DFT results

Calculations on Se(Cl) (site 2 of 4) in SbI3Cl8 in P-1 (site fraction 1/24) with PBE+D3(BJ) yield a total magnetization of the cell of 1 μ_B and a largest local magnetic moment (spin contribution) of 0.374 μ_B. With HSEsol, we obtain for In substituting for Cd (site 2 of 3) in Mg3Cd3SeTe5 in P3m1 (11.1% In) (remark: doubtful) a total magnetization of the cell of 0.500 μ_B and a largest local magnetic moment (spin contribution) of 0.130 μ_B. Calculations on Sb(Co) in Na2CoSnO4 in C2/m (site fraction 1/4) with PBE yield a total magnetization of the cell of 8 μ_B and a largest local magnetic moment (spin contribution) of 2.303 μ_B. With PBE, we obtain for a neutral Sb vacancy (site 5 of 7) in In8PSb7 in P1 (32-atom cell) (remark: doubtful) a total magnetization of the cell of 0.331 μ_B and a largest local magnetic moment (spin contribution) of 0.084 μ_B. Calculations on Mn(Sc) in ScSbO4 in Cmmm (site fraction 1/4) with PBE yield a total magnetization of the cell of 3.969 μ_B and a largest local magnetic moment (spin contribution) of 3.570 μ_B. With LDA, we obtain for neutral Vac(In) (next to 4 Sb) in InAlSbAs in P3m1 (supercell size: 36 atoms) (remark: doubtful) a total magnetization of the cell of 0.090 μ_B and a largest local magnetic moment (spin contribution) of 0.018 μ_B. Calculations on neutral Vac(Ga) in InGaSSe in P-6m2 (supercell size: 32 atoms) with PBEsol+D3(BJ) (remark: doubtful) yield a total magnetization of the cell of 0.329 μ_B and a largest local magnetic moment (spin contribution) of 0.036 μ_B. With PBEsol, we obtain for N substituting for O (next to 1 W) in WO3 in P-421m (4.17% N) a total magnetization of the cell of 1 μ_B and a largest local magnetic moment (spin contribution) of 0.439 μ_B.